DFT results

GFN1-xTB (tight binding) gives monoclinic Ga₂PAs (space group Cm) ([001] axis strained uniaxially by +1.6%) an energy difference ΔE with respect to the unstrained lattice of 1.457 meV/atom and an axial stress under uniaxial loading (tensile positive) of 1.269 GPa. DFT (r2SCAN) gives tetragonal Ti₂LaNaO₆ (space group P4/mmm) (-1% isotropic strain within the (110) plane) an energy difference ΔE with respect to the unstrained lattice of 2.986 meV/atom and a ⟨σ∥⟩ (tension positive) of -3.935 GPa.